First-principles data

amorphous InGaZnO4 of low density (4.75 g/cm³), O atom (bonded to 1 Ga and 2 Zn; 3.27 Å from the defect) at an O vacancy holding two H (charge +2; as one H on metal and a hydroxyl; the missing O was bonded to 1 In, 1 Ga and 1 Zn; nearest metals Ga at 1.8 Å, In at 2.1 Å, Zn at 2.6 Å, Ga at 3.1 Å and Zn at 3.8 Å); r2SCAN (remark: not checked against measurements; a learned potential made the glass; without the cell's charged background, about 0.2 eV higher per unit of positive charge; with the core hole its sign may differ); initial-state O 1s core-level shift (CLS) from the mean O binding energy in the defect-free film: 0.09 eV; ΔEB(O 1s, initial state) with respect to the same site in the defect-free cell: 0.26 eV
Si, carbon–zinc defect pair (CSi–ZnSi), charge -1, spin 1/2, about Cs symmetry, nucleus: Si with 4 Si at 2.36 to 2.37 Å, 3.88 Å from the atom with the most spin, mean of 2 alike; HSE06 (remark: the isotropic part lacks core polarization); smallest-magnitude principal value of the ²⁹Si hyperfine tensor: -5.43 MHz; middle principal silicon-29 HFC value by magnitude: -5.52 MHz; ²⁹Si A-tensor eigenvalue of greatest magnitude: -12.6 MHz
amorphous Ta2O5 with 4.7 OH per nm², reaction O-H* + Si(nPr)(OMe)3 → O-Si(nPr)(OMe)2* + MeOH (Si(nPr)(OMe)3 = trimethoxy(propyl)silane), 1.27 nm² cell, gas at 10 Pa; transition-state theory on r2SCAN+rVV10 (remark: this method missed its lab check on sticking probabilities; one patch of a glass that a learned potential made; the saddle may be that of another motion; the slab has a lower form); Arrhenius activation energy of the reaction from the adsorbed state at 250 °C: 1.10 eV; base-10 logarithm of the Arrhenius A factor for reaction from the adsorbed precursor state in s⁻¹ at 250 °C: 13.1; common logarithm of the forward reaction rate coefficient (per second, from the adsorbed state) at 250 °C: 2.4; log10 of the reaction probability per surface collision at 250 °C: -4.7
AlN, sulfur–vacancy defect pair (SN–VN), charge 0, atom: N with 4 Al at 1.84 to 1.90 Å, 3.2 Å from the defect; r2SCAN; ground-state Bader charge of N: -2.41 e; change in N Bader charge relative to the perfect crystal: -0.01 e